DFT results

Si1−xGex (x = 0.1875)/Si1−xGex (x = 0.0625) heterojunction on Si(001); HSE06+SOC; band offset CBM(second layer) − CBM(first layer): -0.039 eV; band offset VBM(first layer) − VBM(second layer): 0.131 eV; theoretical band gap of the first layer: 0.980 eV; theoretical band gap of the second layer: 1.073 eV
Pnma YF3(111) on F-43m InSb(110); r²SCAN+rVV10 with HSE06 band edges; band offset VBM(film) − VBM(substrate): -6.37 eV; band offset CBM(film) − CBM(substrate): 3.85 eV
Ti2Ga3 contact on AlSb(001); r²SCAN with HSE06 band edges (remark: this method failed its lab check); E_c − E_F at the interface: 1.03 eV; E_F − E_v at the interface: 0.54 eV
ErAs contact on InGaAs2(001); r²SCAN with HSE06 band edges (remark: this method failed a lab check: a barrier's change between two contacts on one III–V crystal; this method failed a lab check: a barrier's change between two nitrides or other such compounds on Si or Ge; 4f levels left out); E_c − E_F at the interface: 0.13 eV; E_F − E_v at the interface: 0.38 eV
amorphous Ga0.5Si0.5O1.07N0.46 on 4H-SiC; r²SCAN with hybrid band edges (remark: a learned potential made the glass; this method failed a lab check: barrier for electrons); electron barrier height: 0.745 eV
Ca contact on GaSb(110); r²SCAN with HSE06 band edges (remark: this method failed a lab check: a barrier's change between two contacts on one III–V crystal; this method failed a lab check: a barrier's change between two nitrides or other such compounds on Si or Ge); E_c − E_F at the interface: 0.35 eV; E_F − E_v at the interface: 0.19 eV
a-Mg0.6Ga0.4O1.2 in contact with 4H-SiC; dielectric-dependent PBE0 (remark: a learned potential made the glass); theoretical forbidden gap width of the dielectric: 5.314 eV
cubic CdSe(100)/CuAlTe2(001), coincidence cell 2; r²SCAN+rVV10 with dielectric-dependent hybrid r²SCAN band edges (remark: not checked against measurements); band offset VBM(film) − VBM(substrate): -1.26 eV; band offset CBM(film) − CBM(substrate): -1.74 eV
Na2PtO2(001)/LiNbO2(0001); r²SCAN+rVV10 with HSE06 band edges; band offset VBM(film) − VBM(substrate): -1.36 eV; band offset CBM(film) − CBM(substrate): -0.53 eV
Li contact on BeTe(001); r²SCAN with HSE06 band edges (remark: this method failed a lab check: a barrier's change between two contacts on one III–V crystal; this method failed a lab check: a barrier's change between two nitrides or other such compounds on Si or Ge); E_c − E_F at the interface: 0.48 eV; E_F − E_v at the interface: 1.93 eV
Co(0001)/β-gallia-type Ga2O3(010) interface; r²SCAN+rVV10; separation between the metal and substrate slabs: 1.59 Å
crystalline Zr3YC4 deposited on a-ZrO2, with 2 interfacial O atoms per nm²; r²SCAN with HSE06 band edges (remark: a learned potential made the glass; doubtful); E_F − E_v at the interface: 4.324 eV
P63/mmc RhTe(10-10) on Pbam Pb3O4(100); r²SCAN+rVV10 (remark: this method failed a lab check: work of separation); work of separation W_sep: 0.34 J m-2
crystalline RuW deposited on a-Al2O3; r2SCAN meta-GGA (remark: a learned potential made the glass; this method failed its lab check); EWF: 4.623 eV
Mo(110)/AlB2-type YSi2(10-11) stack; r²SCAN+rVV10; work of separation W_sep: 3.69 J m-2; minimum interfacial distance: 2.47 Å; Φ(film) − Φ(substrate): 0.52 eV
BaMgF4(010)/CaIn2P2(10-10) stack; r²SCAN+rVV10; work of separation W_sep: 0.39 J m-2; minimum interfacial distance: 2.29 Å; interfacial dipole energy: -0.69 eV
Cu3Al(100) on PbCl2(001); r²SCAN+rVV10 with HSE06 band edges (remark: this method failed a lab check: a barrier's change between two metals on one substrate); E_F − E_v at the interface: 3.18 eV
a-Nb2O5 in contact with AlGaAs2; r²SCAN with hybrid band edges (remark: a learned potential made the glass; this method failed its lab check); electron barrier height: -0.38 eV; hole barrier height: 3.913 eV
RuAs2(101)/Zn2SnO4(001) [spinel (100)] stack; r²SCAN+rVV10; work of separation W_sep: 1.51 J m-2; minimum interfacial distance: 1.89 Å
Ir(111)/Mo5Si3(101) interface; r²SCAN+rVV10; separation between the metal and substrate slabs: 1.92 Å
Pb(111)/diamond-type C(111) interface; r²SCAN+rVV10 (remark: this method failed its lab check); work of separation W_sep: 0.58 J m-2; W_ad (capped at 2γ_metal): 0.58 J m-2; contact angle θ: 76 degrees; vs experimental value: Pb on C (graphite): work of adhesion = 0.075 J/m² (liquid metal, contact angle)
ErSi contact on Si(111), with segregated Se; r²SCAN with HSE06 band edges (remark: this method failed its lab check; 4f levels left out); E_c − E_F at the interface: 0.61 eV; E_F − E_v at the interface: 0.51 eV
Nb5Se4(110)/monoclinic HfO2(10-1) stack; r²SCAN+rVV10; minimum interfacial distance: 2.08 Å; interfacial dipole energy: 0.43 eV
BaSnF6(01-12)/cubic CdS(110); r²SCAN+rVV10 with HSE06 band edges; band offset VBM(film) − VBM(substrate): -4.07 eV; band offset CBM(film) − CBM(substrate): 1.57 eV